Computed values

We ran rev-vdW-DF2 on CH2OH* → CH2* + OH* on Rh(100) and found that its C-O bond length in the transition state (breaking bond) is 1.95 Å, its magnitude of the imaginary frequency at the transition state in the rigid-slab approximation is 370 1/cm, its net adsorbate charge at the transition state from Bader analysis is -0.42 e and its zero-point energy correction to the forward activation energy is -0.14 eV.